Calculated properties

Crystal & Space group & Functional & Remark & Result \\
\hline
CaSb4Te7 & No. 164 & HSE06 + SOC & - & undoped conductivity over relaxation time (c, 300 K) 0.0033 ×10¹⁸ per Ω m s; undoped conductivity over relaxation time (c, 600 K) 0.037 ×10¹⁸ per Ω m s \\
cinnabar-type mercuric telluride & - & r2SCAN + SOC & The undoped crystal's own electrons and holes change the coefficient by 10 μV/K or more up to 10¹⁸ per cm³ at 600 K and up to 10¹⁹ at 900 K, and the second set's often at heavier doping and lower temperature too. Those values, of which some even have their sign reversed, hang on the gap, and on giving electrons and holes the same relaxation time. r2SCAN usually makes a gap too narrow. HSE06 gives these bands a gap of 0.89 eV & undoped conductivity over relaxation time (300 K) 7.3e-06 ×10¹⁸ per Ω m s \\